{"compound": "V_Ga–3H near the a-SiO2/a-InGaZnO4 interface", "system": "z = 2.6 Å into amorphous InGaZnO4, with z = 0 at interface 1", "method": "r2SCAN", "remark": "one site in one model; a metastable level in HSE06; the glass itself may hold the carrier; the passivant doesn't stay bonded at the defect; includes a wider rearrangement of the stack; an unsure charge correction; the same calculation in HSE06 missed its lab check", "thermodynamic transition level ε(+5/+4) relative to the valence band maximum of amorphous InGaZnO4 [eV]": 0.38}
{"compound": "N_O defect near the interface between amorphous Al2O3 and the amorphous InGaZnO4 beneath it", "system": "z = 6.6 Å into amorphous InGaZnO4, with z = 0 at interface 2", "method": "r2SCAN", "remark": "one site in one model; a metastable level in HSE06; the glass itself may hold the carrier; includes a wider rearrangement of the stack; an unsure charge correction; its depth differs with its charge; the same calculation in HSE06 missed its lab check", "thermodynamic transition level ε(+3/+2) relative to the valence band maximum of amorphous InGaZnO4 [eV]": 1.25, "thermodynamic transition level ε(+2/+1) relative to the valence band maximum of amorphous InGaZnO4 [eV]": 1.18}
{"compound": "near-interfacial V_O defect (neighbor substitution: 2 Hf → 2 Al) in the all-amorphous HfO2/InGaZnO4 heterostructure", "system": "z = 5.7 Å into amorphous HfO2, with z = 0 at interface 1", "method": "r2SCAN", "remark": "one site in one model; a metastable level in HSE06; the glass itself may hold the carrier; the defect moves or rebonds away from this site; includes a wider rearrangement of the stack; the same calculation in HSE06 missed its lab check", "thermodynamic transition level ε(+2/+1) relative to the valence band maximum of amorphous InGaZnO4 [eV]": 1.06}